Calculated properties

formula & space group & system & theory & result \\
\hline
SnGe$_{2}$SiO$_{8}$ & Pm & - & r2SCAN & a-axis length 4.430 Å; lattice parameter b 2.915 Å; c-axis lattice parameter 8.931 Å; ρ 6.049 g cm⁻³; mean NN distance 1.861 Å; average bond length from Sn to its 6 closest atoms 2.027 Å \\
InSc$_{2}$N$_{3}$ & Amm2 & In-site Sn ($\mathrm{Sn_{In}}$) (site 1 of 2), 1 out of 4 & PBEsol & a-axis length 4.562 Å; lattice parameter b 3.718 Å; c-axis lattice parameter 19.37 Å; mean dopant-site bond length (CN = 5) 2.163 Å; ΔV$_{atom}$/V$_{atom}$ 0.073 % \\
C54 TiSi2 & Fddd & As substituting for Si, under +1% of biaxial strain in the (001) plane, 1 in 24 & PBE & a-axis length 4.854 Å; lattice parameter b 8.350 Å; c-axis lattice parameter 8.550 Å; mean dopant-site bond length (CN = 10) 2.727 Å; ΔV$_{atom}$/V$_{atom}$ 0.077 % \\
Ga$_{4}$PN$_{3}$ & P$\bar{4}$3m & N-site Sb ($\mathrm{Sb_{N}}$), 1 out of 12 & PBE & a-axis length 4.895 Å; mean dopant-site bond length (CN = 4) 2.528 Å; ΔV$_{atom}$/V$_{atom}$ 6.131 % \\